Computed values

Calculations on Li on C's site in C (Fd-3m) (charge -2, spin 1/2, about C3v symmetry, nucleus: C with 3 C at 1.49 Å and 1 Li at 1.86 Å, with the most spin) with r2SCAN on HSE06 geometries (remark: in a test radical the isotropic part was over 25% off the all-electron value) yield an A_iso(¹³C) of 177 MHz and a dipolar part of the ¹³C hyperfine interaction, (A∥ − A_iso)/2 of 52.9 MHz.

Calculations on a S atom occupying a Si lattice site (S_Si) in 4H-SiC (4H polytype, charge -1, spin 1/2, on the quasi-cubic site of Si, about Cs symmetry, nucleus: C with 4 Si at 1.88 to 1.90 Å, 5.39 Å from the atom with the most spin, mean of 2 alike) with PBEsol on HSE06 geometries yield an A_iso(¹³C) of 10.7 MHz, a dipolar part of the ¹³C hyperfine interaction, (A∥ − A_iso)/2 of 0.68 MHz and a spin-up minus spin-down electron count in the atom's Voronoi cell of 0.008 electrons.